FeSc2TiO6 (P1) / r²SCAN+U and HSE06 / highest polar longitudinal optical phonon frequency: 768 cm⁻¹
Zn2InCr3S8 (R-3m) / r²SCAN and HSE06 / highest polar longitudinal optical phonon frequency: 387 cm⁻¹
MnN2S2 (P-1) / r²SCAN+rVV10 and PBEsol+U / highest polar longitudinal optical phonon frequency: 2401 cm⁻¹
KH4C2PO6 (P21) / r2SCAN / highest polar longitudinal optical phonon frequency: 3113 cm⁻¹
SrLaAuTeSe2 (Cmcm) / r²SCAN and r²SCAN+rVV10 / highest polar longitudinal optical phonon frequency: 189 cm⁻¹
orthorhombic caesium dihydrogen arsenate / r2SCAN / highest polar longitudinal optical phonon frequency: 2663 cm⁻¹
α-MgH2 (P42/mnm) / r2SCAN / highest polar longitudinal optical phonon frequency: 1427 cm⁻¹
CdZnGe2As4 (I-4) / r2SCAN / highest polar longitudinal optical phonon frequency: 276 cm⁻¹
silicon(II) sulfide (Cmc21) / r²SCAN and r²SCAN+rVV10 / highest polar longitudinal optical phonon frequency: 596 cm⁻¹
FeSi4P4 (P1) / r2SCAN / highest polar longitudinal optical phonon frequency: 531 cm⁻¹
sillenite Bi12GeO20 / r2SCAN / highest polar longitudinal optical phonon frequency: 687 cm⁻¹
SmEr3S6 (P21/m) / r2SCAN / highest polar longitudinal optical phonon frequency: 357 cm⁻¹
Pt2ZrO6 (P-31m) / r2SCAN / highest polar longitudinal optical phonon frequency: 697 cm⁻¹
pyrite-type CdS2 / r2SCAN / highest polar longitudinal optical phonon frequency: 240 cm⁻¹
ordered Mg0.125Cd0.875Te (F-43m) / r²SCAN and r²SCAN+rVV10 / highest polar longitudinal optical phonon frequency: 256 cm⁻¹
Cd3BeS4 (I-42m) / r2SCAN / highest polar longitudinal optical phonon frequency: 518 cm⁻¹